Computed values

compound	space group	system	functional	result
AlGaSb2	P-4m2	-	RPA@r2SCAN	energy of mixing from GaSb and AlSb in the F-43m structure 2.998 meV/atom
CuC4N2H4Cl2	C2/m	at 1.5 GPa	PBEsol+SOC	magnetic moment 0.08 μB/atom
NiRh₂MgC	P4/mmm	-0.8% biaxial strain parallel to (110)	r2SCAN meta-GGA	strain normal to the (110) plane 0.662 %
WFe2Ni	P4/mmm	-	PET-OMat-S (machine-learned potential)	elastic constant C44 176.6 GPa; Poisson's ratio (Hill average) 0.244; longitudinal speed of sound in a polycrystal 5.332 km/s; transverse speed of sound in a polycrystal 3.103 km/s; elastic Debye temperature 450.9 K